Calculated properties

W2MoSi6 in C222 by DFT (PBEsol) → lowest q = 0 optical phonon frequency ν_opt (minus sign if imaginary) 156.2 cm^-1
zinc-blende cadmium telluride in F-43m, cubic by DFT (PBE) → electron effective mass 0.05 m_e; vs measured: electron mass 0.096 m_e (298 K, density-of-states)